First-principles data

Zr4Ni4GaGe2As (space group I-42m) / r²SCAN with the gap of HSE06, with independent particles / film's extinction coefficient k at 365 nm 2.92 / film's refractive index n at 365 nm 4.06
Sr3Mg2CdZn3Sb6 (space group Pnma), (011) surface / r2SCAN / surface energy 0.48 J/m²
ZnO (zinc oxide) (space group P6_3mc), temperature: 300 / Boltzmann equation in PET-MAD, on a structure that the potential relaxed and DFT didn't / mean lattice thermal conductivity at 300 K by the Boltzmann equation in a learned potential 54.14 W/(m K) / lattice thermal conductivity in its best direction at 300 K by the Boltzmann equation in a learned potential 63.23 W/(m K) / lattice thermal conductivity in its worst direction at 300 K by the Boltzmann equation in a learned potential 49.59 W/(m K) / ratio of the best direction's lattice thermal conductivity to the worst's at 300 K by the Boltzmann equation in a learned potential 1.28 / mean lattice thermal conductivity with one isotope of each element at 300 K by the Boltzmann equation in a learned potential 60.81 W/(m K) / mean width of the phonons, as a share of their frequency, at 300 K by the Boltzmann equation in a learned potential 0.70 %; vs lab value: ZnO (wurtzite, P63mc): thermal conductivity 60 W/(m K) (300 K)
ReSi (rhenium monosilicide) (space group P-6m2) / r2SCAN / magnetic moment 0.00 μB per atom
Na6RhH8 (space group Fm-3m) / r2SCAN / magnetic moment 0.00 μB per atom
Al6WO12 (space group R-3) / HSE06 / calculated least direct gap 4.56 eV / calculated band gap with spin-orbit coupling 4.24 eV / density 5.31 g/cm³ / energy above competing phases 46 meV/atom
AuScS2 (space group R-3m) / r²SCANh / volume 22.7 Å³ per atom
Nd(NO3)(OH)2 (space group P-1) / r²SCAN+rVV10 / formation energy -1.66 eV per atom
LiZnInAsP (space group Pmm2) / r2SCAN / density 4.71 g/cm³ / energy above competing phases 38 meV/atom / cohesive energy 2.85 eV/atom
HgZnSe2 (space group P3_221) / HSE06+D3 / volume 22.5 Å³ per atom
LiBiS2 (space group R-3m) / HSE06 / calculated band gap 2.02 eV
Pb2HfTiO6 (space group P4mm) / r²SCAN with the gap of HSE06, with independent particles / film's extinction coefficient k at 532 nm 0.00 / film's refractive index n at 532 nm 2.48
Be2Si5N8 (space group P-42m), (110) surface / r2SCAN / surface energy 3.07 J/m²
Ba2ZnGa7 (space group P-4m2) / r2SCAN / magnetic moment 0.00 μB per atom
TcAlGe (space group P4/mmm), temperature: 300 / Boltzmann equation in PET-MAD, on a structure that the potential relaxed and DFT didn't / mean lattice thermal conductivity at 300 K by the Boltzmann equation in a learned potential 11.95 W/(m K) / lattice thermal conductivity in its best direction at 300 K by the Boltzmann equation in a learned potential 12.36 W/(m K) / lattice thermal conductivity in its worst direction at 300 K by the Boltzmann equation in a learned potential 11.13 W/(m K) / ratio of the best direction's lattice thermal conductivity to the worst's at 300 K by the Boltzmann equation in a learned potential 1.11 / mean lattice thermal conductivity with one isotope of each element at 300 K by the Boltzmann equation in a learned potential 12.54 W/(m K) / mean width of the phonons, as a share of their frequency, at 300 K by the Boltzmann equation in a learned potential 0.71 %
GaP (gallium phosphide), temperature: 300, bands: hse06, carriers: holes, doping: 19 / AMSET (r²SCAN's bands fitted to HSE06's, with spin-orbit coupling) / Seebeck coefficient with 10¹⁹ holes per cm³ at 300 K by AMSET 309 μV/K / peak power factor with holes at 300 K by AMSET 41.9 μW/(cm K²) / peak power factor with holes at 300 K by AMSET along the best axis 41.9 μW/(cm K²) / ratio of the best axis's peak power factor with holes at 300 K by AMSET to the worst axis's at that doping 1.0 / peak figure of merit with holes at 300 K for an assumed lattice 0.60